Calculated properties

Within harmonic transition-state theory on optB88-vdW//rev-vdW-DF2, the reaction CH3NHCHCH2* → CH3NHCCH2* + H* on Rh(111) (remark: the same calculation in rev-vdW-DF2 missed its lab check on barriers) is found to have a base-10 logarithm of the forward reaction rate constant in s⁻¹ at 200 °C of 6.9, a base-10 logarithm of the forward reaction rate constant in s⁻¹ at 300 °C of 8.0, a base-10 logarithm of the forward reaction rate constant in s⁻¹ at 400 °C of 8.7, a log10 of the reverse rate constant in s⁻¹ at 300 °C, per site at unit coverages of 7.7 and a log10 of the reactive sticking coefficient at 300 °C of 0.0.
Within harmonic transition-state theory on rev-vdW-DF2, AlH₃Br(ads) → AlH₂Br(ads) + H(ads) on Al-terminated γ-TiAl(110) (remark: this method missed its lab check on barriers; a bond is so stretched that an adsorbate may be little more than its pieces) is found to have a base-10 logarithm of the forward reaction rate constant in s⁻¹ at 200 °C of 12.3, a base-10 logarithm of the forward reaction rate constant in s⁻¹ at 300 °C of 12.4, a base-10 logarithm of the forward reaction rate constant in s⁻¹ at 400 °C of 12.5 and a log10 of the reverse rate constant in s⁻¹ at 300 °C, per site at unit coverages of 9.9.
the reaction Ru(CH3C(CH2)CHC(CH2)CH2)(EtCp)* → Ru(EtCp)* + CH3C(CH2)CHC(CH2)CH2* on Ru(10-15) was studied in harmonic transition-state theory on rev-vdW-DF2 (remark: this method missed its lab check on barriers), where its base-10 logarithm of the forward reaction rate constant in s⁻¹ at 200 °C equals 11.2, its base-10 logarithm of the forward reaction rate constant in s⁻¹ at 300 °C equals 11.5, its base-10 logarithm of the forward reaction rate constant in s⁻¹ at 400 °C equals 11.7 and its log10 of the reverse rate constant in s⁻¹ at 300 °C, per site at unit coverages equals 1.4.
Within harmonic transition-state theory on r²SCAN+rVV10//rev-vdW-DF2, the reaction C2H5* → CH3* + CH2* on Mo(111) (remark: the same calculation in rev-vdW-DF2 missed its lab check on barriers) is found to have a base-10 logarithm of the forward reaction rate constant in s⁻¹ at 200 °C of 1.3, a base-10 logarithm of the forward reaction rate constant in s⁻¹ at 300 °C of 3.4, a base-10 logarithm of the forward reaction rate constant in s⁻¹ at 400 °C of 4.8 and a log10 of the reverse rate constant in s⁻¹ at 300 °C, per site at unit coverages of 1.1.
Within harmonic transition-state theory on optB88-vdW//rev-vdW-DF2, the reaction Mo(N(CH3)2)2* + H* → Mo(N(CH3)2)* + HN(CH3)2* on Mo/N-terminated β-Mo2N(001) (remark: the same calculation in rev-vdW-DF2 missed its lab check on barriers; the saddle is only one stage's, and another may be higher; DFT didn't follow the whole path) is found to have a common logarithm of the rate constant of the forward reaction in s⁻¹ per site, at 200 °C and unit coverages of -5.5, a common logarithm of the rate constant of the forward reaction in s⁻¹ per site, at 300 °C and unit coverages of -2.2, a common logarithm of the rate constant of the forward reaction in s⁻¹ per site, at 400 °C and unit coverages of 0.1 and a log10 of the reverse rate constant in s⁻¹ at 300 °C, per site at unit coverages of 7.4.
the reaction TaCl3* → TaCl2* + Cl* on N-terminated ε-TaN(10-11) was studied in harmonic transition-state theory on rev-vdW-DF2 (remark: this method missed its lab check on barriers), where its base-10 logarithm of the forward reaction rate constant in s⁻¹ at 200 °C equals 9.9, its base-10 logarithm of the forward reaction rate constant in s⁻¹ at 300 °C equals 10.3, its base-10 logarithm of the forward reaction rate constant in s⁻¹ at 400 °C equals 10.6, its log10 of the reverse rate constant in s⁻¹ at 300 °C, per site at unit coverages equals 5.8 and its log10 of the reactive sticking coefficient at 300 °C equals 0.0.
Within harmonic transition-state theory on RPBE//rev-vdW-DF2, the bond-breaking step that turns adsorbed NH₃ into adsorbed NH₂ plus hydrogen adatom on Hf/N-terminated HfN(100) (remark: the program warned about an electronic state) is found to have a base-10 logarithm of the forward reaction rate constant in s⁻¹ at 200 °C of 2.2, a base-10 logarithm of the forward reaction rate constant in s⁻¹ at 300 °C of 3.9, a base-10 logarithm of the forward reaction rate constant in s⁻¹ at 400 °C of 5.1, a log10 of the reverse rate constant in s⁻¹ at 300 °C, per site at unit coverages of -0.3 and a log10 of the reactive sticking coefficient at 300 °C of -6.6.
Within harmonic transition-state theory on RPBE//rev-vdW-DF2, the reaction CH2CNHCH* → CH2CNHC* + H* on Co(0001) is found to have a base-10 logarithm of the forward reaction rate constant in s⁻¹ at 200 °C of 6.7, a base-10 logarithm of the forward reaction rate constant in s⁻¹ at 300 °C of 7.9, a base-10 logarithm of the forward reaction rate constant in s⁻¹ at 400 °C of 8.6 and a log10 of the reverse rate constant in s⁻¹ at 300 °C, per site at unit coverages of 7.9.
the reaction I2* → 2 I* on Si-terminated CoSi2(111) was studied in harmonic transition-state theory on RPBE//rev-vdW-DF2 (remark: the path may rise further; only an estimate, as no saddle converged), where its base-10 logarithm of the forward reaction rate constant in s⁻¹ at 200 °C equals 12.2, its base-10 logarithm of the forward reaction rate constant in s⁻¹ at 300 °C equals 12.2, its base-10 logarithm of the forward reaction rate constant in s⁻¹ at 400 °C equals 12.2, its log10 of the reverse rate constant in s⁻¹ at 300 °C, per site at unit coverages equals 0.0 and its log10 of the reactive sticking coefficient at 300 °C equals 0.0.
CH₃I(ads) → CH₃(ads) + I(ads) on Si-terminated TaSi₂(101̄2) was studied in harmonic transition-state theory on optB88-vdW//rev-vdW-DF2 (remark: the same calculation in rev-vdW-DF2 missed its lab check on barriers), where its base-10 logarithm of the forward reaction rate constant in s⁻¹ at 200 °C equals 7.0, its base-10 logarithm of the forward reaction rate constant in s⁻¹ at 300 °C equals 8.0, its base-10 logarithm of the forward reaction rate constant in s⁻¹ at 400 °C equals 8.7 and its log10 of the reactive sticking coefficient at 300 °C equals -2.4.
BHOC(CH₃)(CHC(CH₃)(O))* → BH* + acac* on Ir(111) (acac: acetylacetonate) was studied in harmonic transition-state theory on RPBE//rev-vdW-DF2, where its base-10 logarithm of the forward reaction rate constant in s⁻¹ at 200 °C equals 6.5, its base-10 logarithm of the forward reaction rate constant in s⁻¹ at 300 °C equals 7.6, its base-10 logarithm of the forward reaction rate constant in s⁻¹ at 400 °C equals 8.5 and its log10 of the reverse rate constant in s⁻¹ at 300 °C, per site at unit coverages equals 6.9.
Within harmonic transition-state theory on RPBE//rev-vdW-DF2, the conversion of Pt(CH₃)₂* + H* into Pt(CH₃)* + CH₄* on the Si-terminated PtSi(011) slab (bulk cell with b < a < c) (remark: a pose with a barely broken bond is lower; a much lower path may exist) is found to have a common logarithm of the rate constant of the forward reaction in s⁻¹ per site, at 200 °C and unit coverages of -1.1, a common logarithm of the rate constant of the forward reaction in s⁻¹ per site, at 300 °C and unit coverages of 1.4 and a common logarithm of the rate constant of the forward reaction in s⁻¹ per site, at 400 °C and unit coverages of 3.1.
Within harmonic transition-state theory on RPBE//rev-vdW-DF2, the splitting of adsorbed SiBrI into adsorbed SiI and one bromine adatom on the silicon-terminated (210) face of TiSi (axis lengths b < c < a) is found to have a base-10 logarithm of the forward reaction rate constant in s⁻¹ at 200 °C of 11.1, a base-10 logarithm of the forward reaction rate constant in s⁻¹ at 300 °C of 11.4, a base-10 logarithm of the forward reaction rate constant in s⁻¹ at 400 °C of 11.6 and a log10 of the reverse rate constant in s⁻¹ at 300 °C, per site at unit coverages of 11.4.
the reaction cyclo[CH(SiCl)CHCHCHCH]* → cyclo[CH(Si)CHCHCHCH]* + Cl* on Si-terminated Mo₃Si(110) was studied in harmonic transition-state theory on rev-vdW-DF2 (remark: this method missed its lab check on barriers), where its base-10 logarithm of the forward reaction rate constant in s⁻¹ at 200 °C equals 7.0, its base-10 logarithm of the forward reaction rate constant in s⁻¹ at 300 °C equals 8.3, its base-10 logarithm of the forward reaction rate constant in s⁻¹ at 400 °C equals 9.2 and its log10 of the reverse rate constant in s⁻¹ at 300 °C, per site at unit coverages equals 10.4.
the reaction dmap* → CH3N(CH3)CH2C(CH3)O* + H* on Cu(111) (dmap: 1-dimethylamino-2-propoxide) was studied in harmonic transition-state theory on rev-vdW-DF2 (remark: this method missed its lab check on barriers), where its base-10 logarithm of the forward reaction rate constant in s⁻¹ at 200 °C equals 2.8, its base-10 logarithm of the forward reaction rate constant in s⁻¹ at 300 °C equals 4.7, its base-10 logarithm of the forward reaction rate constant in s⁻¹ at 400 °C equals 6.1 and its log10 of the reverse rate constant in s⁻¹ at 300 °C, per site at unit coverages equals 8.0.
the reaction SiHCl3* → SiHCl2* + Cl* on Si-terminated NbSi2(10-12) was studied in harmonic transition-state theory on r²SCAN+rVV10//rev-vdW-DF2 (remark: the same calculation in rev-vdW-DF2 missed its lab check on barriers; the path may rise further; only an estimate, as no saddle converged), where its base-10 logarithm of the forward reaction rate constant in s⁻¹ at 200 °C equals 11.8, its base-10 logarithm of the forward reaction rate constant in s⁻¹ at 300 °C equals 11.9, its base-10 logarithm of the forward reaction rate constant in s⁻¹ at 400 °C equals 11.9, its log10 of the reverse rate constant in s⁻¹ at 300 °C, per site at unit coverages equals 2.2 and its log10 of the reactive sticking coefficient at 300 °C equals -1.0.